DFT results

1. ordered KCl0.5Br0.5 (space group R-3m, rhombohedral), (0001) in-plane biaxial strain of +1.5%: PET-OMat-S (machine-learned potential) elastic strain energy 1.142 meV atom⁻¹, mean in-plane normal stress in the tension-positive convention 0.340 GPa
2. carbon, sheet, +2.4% in-plane uniaxial strain perpendicular to the shortest lattice vector: SCC-DFTB+LJ (tight binding) elastic strain energy 18.07 meV atom⁻¹, uniaxial stress (tension positive) 8.997 N/m
3. In6PNAs2Sb2 (space group Cm, monoclinic), +1.2% shear deformation between [100] and [010]: PET-OMat-S (machine-learned potential) elastic strain energy 0.348 meV atom⁻¹, shear stress τ 0.347 GPa
4. ordered Ta0.5Nb0.5Se4 (space group P422, tetragonal), -2.25% equibiaxial strain in (001), other strain components zero: PET-OMAD-S (machine-learned potential) elastic strain energy 9.824 meV atom⁻¹, mean in-plane normal stress in the tension-positive convention -3.396 GPa
5. ordered Ta1.5Nb0.5O5 (space group Pm, monoclinic), +3% shear deformation between [100] and [010]: PET-MAD-S 1.6+D3(BJ) (machine-learned potential) elastic strain energy 2.199 meV atom⁻¹, shear stress τ 1.703 GPa
6. Rb4ZrSe4 (space group P-43m, cubic), (110) in-plane biaxial strain of +1%: DFT (PBEsol) elastic strain energy 0.553 meV atom⁻¹, mean in-plane normal stress in the tension-positive convention 0.255 GPa
7. Ba2TiSnO6 (space group P4/mmm, tetragonal), -1.5% equibiaxial strain in (001), other strain components zero: rigid-ion Morse (force field) elastic strain energy 7.099 meV atom⁻¹, mean in-plane normal stress in the tension-positive convention -5.880 GPa
8. In3PAs2 (space group I-4m2), +3% biaxial strain in the (001) plane: DFT-LDA elastic strain energy 11.25 meV atom⁻¹, mean in-plane normal stress in the tension-positive convention 2.270 GPa